r2SCAN+rVV10 run on Mg0.625Mn0.375Te in P63mc, random alloy finished: mean magnitude of ms(Mn) inside atomic spheres = 4.39 μ_B
r2SCAN+rVV10 with HSE06 band edges run on indium(III) phosphide, Ta_{In} finished: unpaired-electron count n_unp at a net charge of +2 = 0.00, unpaired-electron count n_unp at a net charge of +1 = 1, unpaired-electron count n_unp at a net charge of 0 = 2
r2SCAN with HSE06 band edges run on SrZr4P6O24 in R-3, Zr_{Sr}, in the growth that favours it most finished: defect formation enthalpy with the Fermi energy at midgap = 2.47 eV
r2SCAN+U run on barium nickel tetrafluoride in Cmc21, neutral Va_{Ni}, Ni-rich finished: ΔM_tot = 0.0 μ_B
DFT (r2SCAN) run on Ru2SrGe2(103) in I4/mmm, Ru termination above Ge finished: change in distance of the outermost Ru atoms from the slab midplane on relaxation = -0.15 Å
r2SCAN+rVV10 with HSE06 band edges run on SnInNaS4 in I-4, Va_{S} finished: unpaired-electron count n_unp at a net charge of +2 = 0.00, unpaired-electron count n_unp at a net charge of 0 = 0.00, unpaired-electron count n_unp at a net charge of -1 = 1, unpaired-electron count n_unp at a net charge of -2 = 0.00
r2SCAN with HSE06 band edges run on AlLiSi2O6 in C2/c, Si_{Al} finished: photoluminescence linewidth at 300 K for recombination of a valence-band hole with the defect in charge state -1 = 0.93 eV
r2SCAN with HSE06 band edges run on La3ONS2 in C2/m, Va_{S}, site 4i at 0.37 0 0.52 (remark: further charges may be stable) finished: E(2+/1+) - E_VBM = 1.73 eV, E_CBM - E(2+/1+) = 1.20 eV, E(1+/0) - E_VBM = 2.69 eV, E_CBM - E(1+/0) = 0.24 eV
DFT (r2SCAN) run on Ca3GeN3(01-12) in R-3, Ca termination above N, from the bulk band edges finished: EA = 2.24 eV
DFT (r2SCAN) run on NiSi64 in P-43m, (100) surface, ending in 8 Si over NiSi8, from the bulk band edges finished: EA = 4.26 eV
hybrid DFT (HSE06) run on alpha-quartz SiO2 in P3221, S on O's site next to interstitial Cu (remark: S_O–Cu_i(+2) is lower with its parts further apart; shallow levels aren't counted) finished: highest stable charge state = 2 e
DFT (r2SCAN) run on RhTi2 in I4/mmm, Rh and Ti on each other's sites, charge: 0 finished: ΔE for site exchange of a nearby atom pair = 1.86 eV
r2SCAN with HSE06 band edges run on ordered Sr0.8Ca0.2O in I4/m, Va_{O}, site 2b at 0 0 0.5 (remark: further charges may be stable) finished: emission FWHM at 300 K for electron capture in charge state +2 = 0.55 eV
r2SCAN with HSE06 band edges run on In2Sr2O5 in C2/m, F_{O}, site 2a at 0 0 0, in the growth that favours it most finished: formation energy in the +1 charge state with the Fermi level at the valence band maximum = -2.18 eV, formation energy in the 0 charge state with the Fermi level at the valence band maximum = 0.83 eV
r2SCAN+U run on FeSrP2O7(011) in P21/c, Sr termination above a half-occupied layer of O, Fe and O, from the bulk band edges finished: EA = 0.91 eV
DD-RSH-CAM run on Sr2Sc2B4O11 in P-1, Va_{Sr} finished: E(0/1-) - E_VBM = 1.62 eV, E_CBM - E(0/1-) = 7.08 eV, E(1-/2-) - E_VBM = 2.88 eV, E_CBM - E(1-/2-) = 5.83 eV
DFT (r2SCAN) run on In3Mg5(001) in Fmmm, a half-occupied layer of MgIn termination above 2 Mg finished: change in distance of the outermost Mg atoms from the slab midplane on relaxation = -0.14 Å, change in distance of the outermost In atoms from the slab midplane on relaxation = -0.23 Å
r2SCAN on a learned potential's paths run on rock salt yttrium monoselenide, migration of the selenium interstitial, path: the easiest finished: migration energy barrier = 0.30 eV
DFT (r2SCAN) run on cubic boron nitride, (H_{i} + Mg_{B}) complex finished: E(0/2-) - E_VBM = 4.10 eV
r2SCAN+U run on CrFeY2O6(10-1) in P21/c, O termination above 2 O and Y finished: energy separation of unfilled surface states below the conduction-band bottom = 0.25 eV, isotropic part of the surface stress tensor (positive for tension) = 4.1 N/m
r2SCAN+rVV10 run on WNbSeS3(001) in Pm, S termination above S and NbW finished: WF = 6.07 eV
DFT (r2SCAN) run on NaCuTe in P4/nmm, neutral Cu vacancy, Cu-rich finished: defect formation energy without geometry optimisation = -0.26 eV
DFT (r2SCAN) run on Pt0.25Pd0.75Ge in Pnma, random alloy finished: mixing enthalpy ΔH_mix = -8.3 meV/atom, Ω (regular solution model) = -0.088 eV per shared site, density ρ = 10.3 g cm⁻³, relative excess volume V^E/V_Vegard = 0.1 %
hybrid DFT (HSE06) run on Li4Ca2MgSi2N6 in C2/m, Eu on Ca's site finished: E(1+/0) - E_VBM = 2.11 eV, E_CBM - E(1+/0) = 2.48 eV, E(0/1-) - E_VBM = 4.53 eV, E_CBM - E(0/1-) = 0.06 eV